DFT results

LaYN2 (Pna21) by DFT (r2SCAN) -> heat of formation -1.64 eV atom⁻¹
Ta4C5 (#87) by DFT (r2SCAN) -> heat of formation -0.23 eV atom⁻¹
Hf5Ru8In5 (#12) by DFT (r2SCAN) -> heat of formation -0.51 eV atom⁻¹
CsTa18Nb4S4 (#123) by DFT (r2SCAN) -> heat of formation -0.39 eV atom⁻¹
Na4Sn3GeP4 (#156) by r²SCAN+rVV10 -> heat of formation -0.37 eV atom⁻¹
Na2SrAl2SiO4(PO4)2 (I41/acd) by DFT (r2SCAN) -> heat of formation -2.85 eV atom⁻¹
CaLaCo2N2 (#115) by DFT (r2SCAN) -> heat of formation -0.76 eV atom⁻¹
MgIn4Sn2Te5I4 (P3m1) by DFT (r2SCAN) -> heat of formation -0.59 eV atom⁻¹
antiperovskite La3SnC by DFT (r2SCAN) -> heat of formation -0.62 eV atom⁻¹
Th3As4 (#62) by r²SCAN+rVV10 -> heat of formation -1.40 eV atom⁻¹
MoONH (#156) by r²SCAN+rVV10 -> heat of formation -1.22 eV atom⁻¹
Rb17Na6InAl8F48 (#225) by DFT (r2SCAN) -> heat of formation -3.40 eV atom⁻¹
Al8C3N4 (#8) by DFT (r2SCAN) -> heat of formation -0.92 eV atom⁻¹
TiV2WO10 (Pc) by DFT (r2SCAN) -> heat of formation -2.62 eV atom⁻¹
PaNi2Ga (#225) by DFT (r2SCAN) -> heat of formation -0.36 eV atom⁻¹
SiTeS (#9) by r²SCAN+rVV10 -> heat of formation -0.37 eV atom⁻¹
RhB8 (#164) by DFT (r2SCAN) -> heat of formation 0.13 eV atom⁻¹
Ti9C6Bi2 (#8) by DFT (r2SCAN) -> heat of formation -0.78 eV atom⁻¹
Na15AuMo8O32 (C2/m) by DFT (r2SCAN) -> heat of formation -2.15 eV atom⁻¹
Ti3O4 (#221) by r²SCAN+rVV10 -> heat of formation -3.03 eV atom⁻¹
Zr5ZnGe3 (P63/mcm) by DFT (LDA) -> heat of formation -0.79 eV atom⁻¹
TiNbIr3 (#107) by DFT (r2SCAN) -> heat of formation -0.59 eV atom⁻¹
Mg3Cd3Zn2S8 (#160) by r²SCAN+rVV10 -> heat of formation -1.14 eV atom⁻¹
Zr3Ni (#63) by revTPSS -> heat of formation -0.23 eV atom⁻¹
Zr2CN (#166) by DFT-PBEsol -> heat of formation -1.47 eV atom⁻¹
VNi3 (#59) by DFT (r2SCAN) -> heat of formation -0.22 eV atom⁻¹
Mg3MoN4 (#31) by r²SCANh -> heat of formation -0.99 eV atom⁻¹
Cs6Li5AlAs2Te2Se2 (#49) by r²SCAN+rVV10 -> heat of formation -1.15 eV atom⁻¹
BaSnTeO6 (#149) by DFT (r2SCAN) -> heat of formation -1.96 eV atom⁻¹
C7N2S2F5 (#15) by r²SCAN+rVV10 -> heat of formation -0.46 eV atom⁻¹
Mg3Ga4O9 (C2/m) by hybrid DFT (HSE06) -> heat of formation -2.28 eV atom⁻¹
NaTbS2 (#227) by DFT (r2SCAN) -> heat of formation -2.14 eV atom⁻¹